{"compound": "CaNi2SiAs", "space_group": "I4mm", "method": "DFT-LDA", "E_form [eV per atom]": -0.77}